{"formula": "O guest atom in an interstitial hole of the asymmetric 64° (8 -9 1 12)/(3 2 -5 -18) grain boundary of A3 (hcp) Ru", "case": "site ranked 12 of 159 from the most stable by a learned potential, 0.8 solute atoms per nm²", "xc": "DFT (r2SCAN)", "remark": "not checked against measurements; the solute changed the boundary's structure", "solute segregation energy with respect to the most stable solute site in bulk Ru (negative for attraction) [eV]": -2.04}